polar orthorhombic (Pca21) ZrO2 with Ce on 6.25% of the cation sites, (001) film at +3% biaxial strain, one quasi-random Zr30Ce2O64 cell, uniform polarization reversal with the polar and spacer layers swapping roles / DFT (PBEsol) (remark: not checked against measurements) / activation barrier for ferroelectric switching 5.5 meV per formula unit / energy of the polarization-reversed state with respect to the starting state, for a fixed dopant arrangement 0.0 meV per formula unit / half the switched polarization along c 38.8 μC cm⁻²
hydroxylated (001) face of monoclinic-phase HfO2 with bridge-bonded OH at an areal density of 7.6 nm⁻², band of the antisymmetric Hf-O stretch of OH bonded to two Hf (mixed with the symmetric Hf-O stretch of OH bonded to two Hf; 2 modes per cell) at the reacting site before the step O-H* + HfCl4 → O-HfCl3* + HCl, computational cell 1.1 nm² in area / rev-vdW-DF2 (remark: such values missed their lab check in r2SCAN+rVV10; less sure, as it couples to atoms that were held) / intensity-weighted average harmonic wavenumber 509 cm-1